Computed values

crystal	space group	method	remark	highest zone-center phonon frequency [cm⁻¹]
tetragonal TiBi2	I4/mcm	PBEsol	without LO-TO splitting	231
hexagonal La6GaSn2	P-62m	PET-OMAD-S (machine-learned potential)	without LO-TO splitting	197